Computed values

Al1 Rh1 in Pm-3m, interstitial helium diffusion by r²SCAN+rVV10 + harmonic transition-state theory on rescaled r²SCAN geometries and vibrations (remark: not checked against measurements; most of the impurity would be trapped at vacancies, so a measured diffusivity would be lower) -> log₁₀ D (D in m²/s) at 100 °C -12.4, log₁₀ D (D in m²/s) at 400 °C -9.6, log₁₀ D (D in m²/s) at 800 °C -8.3, apparent activation energy of the diffusion coefficient at 400 °C 0.46 eV, base-10 logarithm of the Arrhenius prefactor for diffusion in m²/s at 400 °C -6.1